First-principles data

single Ga-for-B substitution adjacent to adsorbed atomic hydrogen in a monolayer of hexagonal BN in vacuum
functional: DFT-HSE06
remark: depends on the cell's size; not checked against measurements
binding energy of the complex for neutral defects (isolated defects minus complex): 1.85 eV

Si_W–V_Se complex in free-standing monolayer 2H-WSe2
functional: DFT-HSE06
remark: not checked against measurements
binding energy of the complex for neutral defects (isolated defects minus complex): 1.52 eV